Simulation summary

Task: estimate the ωB97M-V/SMD//B3LYP-D4 result for the aqueous cleavage of the Si-O bond of Si(OH)3-OB(OH)3⁻ (a cluster model of borosilicate glass) by OH⁻ with N(CH3)4⁺ (explicit solvation by 3 extra waters, 1 molar etchant in preassociated form, associative channel) (remark: this method missed its lab check).
Answer: Gibbs energy of activation at 25 °C taken as the largest increase from the reactants or any preceding minimum 64.0 kJ mol⁻¹ and log₁₀(k_TST/s⁻¹) per bond (25 °C, [preassociated etchant] = 1 M) 1.6

Task: estimate the r2SCAN result for an In atom (bonded to 6 O; 3.81 Å from the defect) at an O vacancy holding two H (charge 0; as two H on metals; the missing O was bonded to 1 In, 2 Ga and 1 Zn; nearest metals Ga at 1.7 Å, Zn at 1.8 Å, In at 2.2 Å, Ga at 3.1 Å and In at 3.7 Å) in a-InGaZnO (In:Ga:Zn = 2:1:1) (remark: not checked against measurements; a learned potential made the glass; with the core hole its sign may differ).
Answer: initial-state In 1s core-level shift (CLS) from the mean In binding energy in the defect-free film -0.33 eV and initial-state In 1s core-level shift (CLS) from the same atom's binding energy in the pristine structure -0.08 eV

Q: What does r2SCAN give for an O atom (bonded to 3 Ga and 1 Zn at 1.87 to 2.06 Å) in amorphous Ga-Zn oxide (Ga:Zn = 5:1) (defect-free, quenched sample 5) (remark: such values missed their lab check; a learned potential made the glass)?
A: The ¹⁷O quadrupolar coupling constant C_Q is -2.67 MHz and the asymmetry parameter η of the electric field gradient tensor is 0.77.

Q: What does rev-vdW-DF2//r2SCAN+rVV10 give for the reaction NH3(g) → N(surface) + 3/2 H2(g) on Mo(211) surface carrying 12.4 adsorbed nitrogen atoms per nm², with no termination before adsorption (simulation cell with a 0.97 nm² cross-section parallel to the surface) (remark: r2SCAN+rVV10 missed its lab check; a rebuilt layer, which a real surface needn't reach; r2SCAN+rVV10's magnetism here may be an artefact)?
A: The cumulative average reaction energy up to this coverage, starting from zero is -0.66 eV.

Q: What does ωB97X-D3(BJ) give for the gas-phase proton-transfer reaction Ti(CH3O)3I + CH3OH → Ti(CH3O)4 + HI?
A: The r(Ti–O) for the bond formed in the first product is 1.80 Å, the Ti–O Mayer bond order in the first product (new bond) is 0.97, the Hirshfeld charge of Ti in the first product is 0.67 e, the length of the newly formed H–I bond in the second product is 1.61 Å and the Mayer bond order between the newly bonded H and I atoms in the second product is 0.99.

Task: estimate the RPBE on r2SCAN geometries result for interstitial tin (Sn_i) diffusion in TaN (P-62m) (remark: not checked against measurements).
Answer: activation energy for migration in the [001] direction 3.28 eV and upper bound on the migration barrier for three-dimensional diffusion 3.87 eV

Q: What does r2SCAN give for a carbon–gallium defect pair (CO–GaIn) in bixbyite In2O3 (Ia-3) (ground-state structure at each charge state q) (remark: not checked against measurements)?
A: The min eig(Pij), elastic dipole tensor, q = +4, EF − E_VBM = 0 (positive for expansion) is 13.2 eV, the elastic dipole P_mid (intermediate eigenvalue, positive for outward expansion of the crystal), charge +4, EF = VBM is 16.5 eV and the largest elastic dipole eigenvalue at charge +4, Fermi energy at the valence-band maximum (positive if the lattice expands) is 26.0 eV.

Q: What does DD-r2SCAN give for gold substituting for zirconium (AuZr) in monoclinic ZrO2 (P2_1/c) (μ_tot(q = -4) = 1 μB, μ_tot(q = -5) = 0 μB) (remark: it has rearranged away from the named sites; one charge is never the lowest (negative U); an unsure charge correction)?
A: The mass-weighted lattice relaxation ΔQ between the -4 and -5 charge states is 4.82 amu^½ Å and the maximum ionic displacement between the -4 and -5 charge states is 0.38 Å.

Task: estimate the RPBE//rev-vdW-DF2 result for the reaction Al(N(CH3)2)2Cl* → Al(N(CH3)2)Cl* + N(CH3)2* on Al-terminated D023-ZrAl3(110).
Answer: activation energy from the adsorbed reactant 0.62 eV and transition-state energy referenced to the vapor-phase reactant -0.88 eV

Q: What does r2SCAN give for Al diffusion along the Σ5 (001) twist grain boundary in fcc Rh (remark: this method missed its lab check)?
A: The segregation energy, E_seg, with respect to the most stable bulk site in Rh (negative for attraction) is -0.13 eV.

Task: estimate the r2SCAN+rVV10 result for the band of the O-H stretch of hydrogen-bonded OH bonded to Hf and Si (one mode per cell) at the reacting site before the step O-HfCl3* + tBuOH → O-HfCl2(OtBu)* + HCl (earlier: HfCl4 binds at O-H and loses Cl as HCl) on α-cristobalite SiO2(101) with 4.9 single silanols per nm² (1.6 nm² cell) (remark: such values missed their lab check in r2SCAN+rVV10).
Answer: harmonic normal-mode frequency 3537 1/cm and vibrational wavenumber in the harmonic approximation with hydrogen exchanged for deuterium 2576 1/cm

Task: estimate the ωB97M-V/SMD//B3LYP-D4 with 12 explicit outer waters result for the aqueous half-reaction [Cu(C3H4N2)3(H2O)2]²⁺ + e⁻ ⇌ [Cu(C3H4N2)3]⁺ + 2 H2O (ligand, in any protonation state: imidazole) (remark: the method's mean absolute error on like measurements is 0.19 V).
Answer: standard-state reduction potential referenced to SHE 0.13 V

Task: estimate the PBEsol result for amorphous-phase Ta60Al15N25 (from a melt-quench simulation) (remark: a learned potential made the glass).
Answer: volumetric mass density 13.2 g/cm³

Q: What does HSE06 on r2SCAN+rVV10 geometries give for Ba-doped polar orthorhombic HfO2 (Pca2₁) with Ba on 6.25% of cation sites and charge-compensating vacancies on 3.12% of O sites (film orientation (111), 0% biaxial strain, Hf30Ba2O62 simulation cell, one quasi-random structure) (remark: not checked against measurements)?
A: The theoretical electronic band gap (counting any defect levels) is 5.44 eV.

Task: estimate the rev-vdW-DF2 result for the sublimation Al2(CH2SiMe3)4(OSiMe3)2(s) → Al2(CH2SiMe3)4(OSiMe3)2(g) (CH2SiMe3 has SMILES C[Si](C)(C)[CH2-]) (hypothetical molecular crystal, P-1, primitive cell containing 2 f.u., structure prototype: the In analog) (remark: this method missed its lab check on differences between like compounds; this functional's sublimation energies depend on the pseudopotentials).
Answer: vibrationless sublimation energy Δ_subE at 0 K 162.5 kJ mol⁻¹, subl. enthalpy (298 K, ΔE_static − 2RT approximation) 157.5 kJ mol⁻¹, static sublimation energy without molecular relaxation 169.9 kJ mol⁻¹ and monomer relaxation energy E(optimized) − E(crystal geometry) -7.4 kJ mol⁻¹

Q: What does HSE06 give for Zr on Hf's site next to interstitial O in monoclinic HfO2 (P21/c) (charge +1, spin 1/2, about C1 symmetry, nucleus: Hf with 7 O at 2.05 to 2.26 Å, 3.22 Å from the atom with the most spin) (remark: this charge is never the stable one)?
A: The Voronoi spin population of the atom is -0.002 electrons and the Nd↑ − Nd↓ in the atom's PAW sphere is -0.002 electrons.